First-principles data

Crystal, Symmetry, Functional, Remark, Result
tetragonal SrCrO3, P4/mmm, r2SCAN, -, mean spins with what they induce (Cr) 1.87 μB
CaCrF5, P21/c, r2SCAN+U, -, mean spins with what they induce (Cr) 3 μB
triclinic Zn2Mn(AsO4)2, P-1, r2SCAN+U, -, mean spins with what they induce (Mn) 5 μB
FrYMnSe3, Cmcm, r2SCAN, -, mean spins with what they induce (Mn) 4.9 μB
RbKMnSe2S, C2/m, r2SCAN, "With all its spins parallel, the crystal lies 31 meV per spin above this order in r2SCAN+rVV10, which is far less than in the model. So its spins don't follow the model, and none of these values can be relied on", mean spins with what they induce (Mn) 2.63 μB
tetragonal Zr4CoZn, P4/mcc, r2SCAN, -, mean spins with what they induce (Co) 0.51 μB
monoclinic MnAlTeO6, C2/c, r2SCAN+U, -, mean spins with what they induce (Mn) 4 μB
Cs2CrCl2F4, I4/mmm, r2SCAN+U+rVV10, -, mean spins with what they induce (Cr) 2 μB
Ti2PdIn, P4/mmm, r2SCAN, -, mean spins with what they induce (Ti) 1.01 μB
trigonal MgNi2F6, P-31m, r2SCAN+U, -, mean spins with what they induce (Ni) 2 μB
HfMnGe, P-62m, r2SCAN, -, mean spins with what they induce (Mn) 2.81 μB
triclinic Mo(SO4)2, P-1, r2SCAN+U+rVV10, -, mean spins with what they induce (Mo) 2 μB